r2SCAN+SOC predicts that the Zn_{Mg} defect in Mg2Rh5B2Ge in P4/mbm (doped with 12.5% zinc) has a density of states within about 0.4 eV of the Fermi energy of 0.212 states/eV per atom.
HISS gives gold tin antimonide (AuSn2Sb) in R-3m a density of states within about 0.4 eV of the Fermi energy of 0.367 states/eV per atom.
HSE06 gives a neutral N vacancy (site 4 of 7) in Ga6Al2N7P in P3m1 (48-atom cell) a density of states within about 0.4 eV of the Fermi energy of 0.071 states/eV per atom.
HSE06 predicts that tungsten molybdenum vanadium selenide (WMo2VSe8) in Pmm2 has a density of states within about 0.4 eV of the Fermi energy of 0.248 states/eV per atom.